DFT results

Crystal & Symmetry & System & Theory & Remark & Result \\
\hline
t-phase (P42/nmc) Hf$_{0.5}$Zr$_{0.5}$O$_2$ with Si dopants on 3.12% of cation sites and non-charge-compensating vacancies on 3.12% of O sites & - & relaxed lattice parameters and positions (zero stress), one Zr$_{16}$Hf$_{15}$SiO$_{62}$ SQS, no configurational averaging & r²SCAN & the same calculation in r2SCAN+rVV10 missed its lab check; the tetragonal cell is distorted, and is tetragonal only on average & mean static permittivity (at fixed strain) 34.7; lowest principal static permittivity (at fixed strain) 19.5; middle principal static permittivity (at fixed strain) 39.4; highest principal static permittivity (at fixed strain) 45.1 \\
CoAl(110), Al/Co-terminated: CO* → C* + O* & - & - & harmonic transition-state theory on RPBE//rev-vdW-DF2 & - & log10 of the forward rate constant in s⁻¹ (200 °C) -12.3; log10 of the forward rate constant in s⁻¹ (300 °C) -8.1; log10 of the forward rate constant in s⁻¹ (400 °C) -5.1; log10 of the backward rate constant in s⁻¹ (300 °C, per site at unit coverages) 0.4; log10 of the reaction probability per collision from the gas (300 °C) -7.8 \\
amorphous SiO$_2$ surface carrying 4.1 × 10¹⁴ OH/cm² & - & band of the bend of OH bonded to Si (mixed with the Si-O stretch of OH bonded to Si; motion of the slab's own bonds; the higher in wavenumber of 2 such; one mode per cell) at the reacting site before the step O-H* + SiCl4 → O-SiCl3* + HCl, computational cell 1.5 nm² in area & rev-vdW-DF2 & not checked against measurements; one small patch, and a learned potential made the glass; less sure, as it couples to atoms that were held & infrared intensity (per cell, field normal to the surface) 87 km/mol \\
non-crystalline Al$_2$O$_3$ carrying 7.2 OH per nm² of surface & - & Cl atom (no bond to the surface; accepting 2 H bonds from O) of reacted Si(nPr)Cl3 (split into C3H7Cl2Si (on O) and Cl (with no bond to the surface)), surface concentration Γ = 0.90 nm⁻² & HSE06 ΔSCF on r2SCAN+rVV10 geometries & not checked against measurements; one small patch, and a learned potential made the glass; the surface is metastable, as it has a lower form; other products may be lower & core-level Cl 2p3/2 binding-energy shift (relative to Cl bonded to Si in gaseous Si(nPr)Cl3) -3.28 eV \\
ligand exchange reaction [Ru(H$_2$O)$_6$]²⁺ + NH$_3$ → [Ru(NH$_3$)(H$_2$O)$_5$]²⁺ + H$_2$O in water & - & - & ωB97M-V/SMD//B3LYP-D4 with 12 explicit outer waters & this method missed its lab check; the method's mean absolute error on like measurements is 1.8 log units; a structure keeps a stray imaginary mode & log10 of the binding constant at 25 °C 9.1; standard Gibbs energy of reaction at 25 °C -51.8 kJ/mol \\
gas-phase reaction Si(CH3)2(N(CH3)2)2 + Si(NH2)4 → Si(CH3)2(NH2)(N(CH3)2) + Si(NH2)3(N(CH3)2) & - & second reactant: a molecular model of an amino group; surface modeled: silicon nitride & ωB97M-V on a saddle from the learned potential OrbMol-v2 & not checked against measurements; DFT didn't confirm this saddle & transition-state electronic energy relative to the separated reactants (singlet path, step 2 of 2) 92.9 kJ/mol \\
Sc$_5$Ge$_3$ & No. 193 & r2SCAN-relaxed structure & r²SCAN & - & product ρλ of resistivity and mean free path (constant mean free path, along a) 39.5 ×10⁻¹⁶ Ω m²; product ρλ of resistivity and mean free path (constant mean free path, along c) 29.1 ×10⁻¹⁶ Ω m²; product ρλ of resistivity and mean free path (constant mean free path, from the conductivity's mean over directions) 35.3 ×10⁻¹⁶ Ω m² \\
H2O adsorbed on hydroxylated bixbyite Y2O3(111), with 3.1 bridging OH per nm² & - & coverage 0.52 per nm², intact & RPBE-D3//r2SCAN+rVV10 & not checked against measurements; at best metastable, as a reacted form is lower in r2SCAN+rVV10; a bond of the surface opens & adsorption energy (negative if bound) -0.91 eV \\